Computed values

Task: estimate the transition-state theory on rev-vdW-DF2//r²SCAN+rVV10 result for HfCl4 adsorbed on bare Ru(10-10) (0.92 nm² cell) (remark: this method missed its lab check on desorption; its electronic state is in doubt; r2SCAN+rVV10's magnetism here may be an artefact).
Answer: Arrhenius activation energy E$_a$,des for desorption of the intact molecule, T = 250 °C 3.83 eV, log10 of the molecular desorption rate constant in s⁻¹ at 150 °C -28.1, log10 of the molecular desorption rate constant in s⁻¹ at 250 °C -19.3, log10 of the molecular desorption rate constant in s⁻¹ at 350 °C -13.4 and log10 of the molecular desorption rate constant in s⁻¹ at 450 °C -9.2

Q: What does transition-state theory on r²SCAN+rVV10 give for tetrakis(dimethylamido)hafnium adsorbed on a full inhibitor layer of butylamine (bound by BuNH2 → C4H11N*; 1.7 per nm²) on NH$_2$/NH-terminated amorphous Si$_3$N$_4$ (4.3 NH$_2$/nm², 4.3 NH/nm²) (1.16 nm² cell) (remark: not checked against measurements; one patch of a glass that a learned potential made; the reference layer relaxed to a lower form; the slab has a lower form; with estimated vibrations)?
A: The Arrhenius activation energy E$_a$,des for desorption of the intact molecule, T = 250 °C is 1.16 eV, the log10(A$_{des}$ / s⁻¹) for molecular desorption at 250 °C is 24.0, the log10 of the molecular desorption rate constant in s⁻¹ at 150 °C is 10.2 and the log10 of the molecular desorption rate constant in s⁻¹ at 250 °C is 12.9.

Task: estimate the transition-state theory on ωB97M-V//r²SCAN+rVV10 result for isopropoxodimethylaluminium adsorbed on non-crystalline Al$_2$O$_3$ with 7.2 surface OH groups per square nanometer (1.11 nm² cell) (remark: not checked against measurements; includes a surface proton's move; one patch of a glass that a learned potential made; the slab has a lower form).
Answer: Arrhenius activation energy E$_a$,des for desorption of the intact molecule, T = 250 °C 2.58 eV, log10 of the molecular desorption rate constant in s⁻¹ at 150 °C -9.6, log10 of the molecular desorption rate constant in s⁻¹ at 250 °C -3.7, log10 of the molecular desorption rate constant in s⁻¹ at 350 °C 0.3 and log10 of the molecular desorption rate constant in s⁻¹ at 450 °C 3.2

Q: What does transition-state theory on r²SCAN+rVV10 give for diethyl disulfide adsorbed on clean (110) facet of Mo (1.12 nm² cell)?
A: The Arrhenius activation energy E$_a$,des for desorption of the intact molecule, T = 250 °C is 2.38 eV, the log10(A$_{des}$ / s⁻¹) for molecular desorption at 250 °C is 17.5, the log10 of the molecular desorption rate constant in s⁻¹ at 150 °C is -10.9, the log10 of the molecular desorption rate constant in s⁻¹ at 250 °C is -5.4, the log10 of the molecular desorption rate constant in s⁻¹ at 350 °C is -1.8 and the log10 of the molecular desorption rate constant in s⁻¹ at 450 °C is 0.9.

Task: estimate the transition-state theory on optB88-vdW//r²SCAN+rVV10 result for MoCl5 adsorbed on a full inhibitor layer of butanethiol (bound by BuSH → C4H9* + S* + ½ H2; 2.7 per nm²) on bare W(110) (1.48 nm² cell) (remark: not checked against measurements; the inhibitors move aside, over an unknown barrier; with estimated vibrations).
Answer: Arrhenius activation energy E$_a$,des for desorption of the intact molecule, T = 400 °C 4.34 eV, log10 of the molecular desorption rate constant in s⁻¹ at 250 °C -23.2, log10 of the molecular desorption rate constant in s⁻¹ at 400 °C -13.8 and log10 of the molecular desorption rate constant in s⁻¹ at 550 °C -7.9

Task: estimate the transition-state theory on HSE06-D3(BJ)//r²SCAN+rVV10 result for MoO2Cl2 adsorbed on a full inhibitor layer of butylphosphonic acid (bound by BuPO3H2 + OH* → PC4H10O3* + H2O; 3.4 per nm²) on amorphous SiO2 with 4.1 OH per nm² (1.45 nm² cell) (remark: not checked against measurements; one patch of a glass that a learned potential made; the slab has a lower form; with estimated vibrations).
Answer: Arrhenius activation energy E$_a$,des for desorption of the intact molecule, T = 400 °C 0.76 eV, log10 of the molecular desorption rate constant in s⁻¹ at 250 °C 9.9, log10 of the molecular desorption rate constant in s⁻¹ at 400 °C 11.6 and log10 of the molecular desorption rate constant in s⁻¹ at 550 °C 12.6

Q: What does transition-state theory on rev-vdW-DF2//r²SCAN+rVV10 give for MoCl5 adsorbed on a full inhibitor layer of acetic acid (bound by AcOH + OH* → C2H3O2* + H2O; 5.6 per nm²) on Cu$_2$O(100) with 5.6 bridging OH per 100 Å² (model for the native oxide on copper) (1.43 nm² cell) (remark: not checked against measurements; its electronic state is in doubt; with estimated vibrations)?
A: The Arrhenius activation energy E$_a$,des for desorption of the intact molecule, T = 400 °C is 0.59 eV, the log10 of the molecular desorption rate constant in s⁻¹ at 250 °C is 11.1, the log10 of the molecular desorption rate constant in s⁻¹ at 400 °C is 12.4 and the log10 of the molecular desorption rate constant in s⁻¹ at 550 °C is 13.1.

Q: What does transition-state theory on rev-vdW-DF2//r²SCAN+rVV10 give for tricarbonyl(1,3-cyclohexadiene)ruthenium adsorbed on a full inhibitor layer of acetic acid (bound by AcOH → C2H3O2* + ½ H2; 5.6 per nm²), less one molecule per cell, on bare TiN(100) (1.78 nm² cell) (remark: not checked against measurements; with estimated vibrations)?
A: The Arrhenius activation energy E$_a$,des for desorption of the intact molecule, T = 250 °C is 1.03 eV, the log10 of the molecular desorption rate constant in s⁻¹ at 150 °C is 7.5, the log10 of the molecular desorption rate constant in s⁻¹ at 250 °C is 9.9 and the log10 of the molecular desorption rate constant in s⁻¹ at 350 °C is 11.4.

Q: What does transition-state theory on rev-vdW-DF2//r²SCAN+rVV10 give for MoF6 adsorbed on clean (100) facet of Cu (1.01 nm² cell) (remark: this method missed its lab check on desorption)?
A: The Arrhenius activation energy E$_a$,des for desorption of the intact molecule, T = 250 °C is 1.04 eV, the log10 of the molecular desorption rate constant in s⁻¹ at 150 °C is 2.8, the log10 of the molecular desorption rate constant in s⁻¹ at 250 °C is 5.2, the log10 of the molecular desorption rate constant in s⁻¹ at 350 °C is 6.8 and the log10 of the molecular desorption rate constant in s⁻¹ at 450 °C is 7.9.

Q: What does transition-state theory on ωB97M-V//r²SCAN+rVV10 give for (cyclopentadienyl)tris(dimethylamido)hafnium adsorbed on a full inhibitor layer of acetic acid (bound by AcOH + OH* → C2H3O2* + H2O; 6.7 per nm²), less one molecule per cell, on non-crystalline HfO$_2$ with 6.7 surface OH groups per square nanometer (1.19 nm² cell) (remark: not checked against measurements; a better pose may have been missed; one patch of a glass that a learned potential made; with estimated vibrations)?
A: The Arrhenius activation energy E$_a$,des for desorption of the intact molecule, T = 250 °C is 0.79 eV, the log10 of the molecular desorption rate constant in s⁻¹ at 150 °C is 9.7, the log10 of the molecular desorption rate constant in s⁻¹ at 250 °C is 11.5 and the log10 of the molecular desorption rate constant in s⁻¹ at 350 °C is 12.7.

Task: estimate the transition-state theory on r²SCAN+rVV10 result for tetrakis(dimethylamido)hafnium adsorbed on a full inhibitor layer of butanethiol (bound by BuSH + OH* → C4H9S* + H2O; 3.1 per nm²), less one molecule per cell, on non-crystalline Ta$_2$O$_5$ with 4.7 surface OH groups per square nanometer (1.27 nm² cell) (remark: not checked against measurements; one patch of a glass that a learned potential made; the slab has a lower form; with estimated vibrations).
Answer: Arrhenius activation energy E$_a$,des for desorption of the intact molecule, T = 250 °C 1.35 eV, log10(A$_{des}$ / s⁻¹) for molecular desorption at 250 °C 23.7, log10 of the molecular desorption rate constant in s⁻¹ at 150 °C 7.7, log10 of the molecular desorption rate constant in s⁻¹ at 250 °C 10.7 and log10 of the molecular desorption rate constant in s⁻¹ at 350 °C 12.8

Q: What does transition-state theory on optB88-vdW//r²SCAN+rVV10 give for tetrakis(dimethylamido)hafnium adsorbed on a full inhibitor layer of bis(dimethylamino)dimethylsilane (bound by SiMe2(NMe2)2 → SiC6H17N2* + ½ H2; 1.2 per nm²), less one molecule per cell, on clean (111) facet of Pt (1.67 nm² cell) (remark: not checked against measurements; with estimated vibrations)?
A: The Arrhenius activation energy E$_a$,des for desorption of the intact molecule, T = 250 °C is 2.87 eV, the log10 of the molecular desorption rate constant in s⁻¹ at 150 °C is -11.3, the log10 of the molecular desorption rate constant in s⁻¹ at 250 °C is -4.7 and the log10 of the molecular desorption rate constant in s⁻¹ at 350 °C is -0.3.